Computed values

CsCl-type CsAu in Pm-3m, compare: structure by PBEsol against the same structure relaxed again → PBEsol energy relative to the lower-energy structure in its trial report 52 meV/atom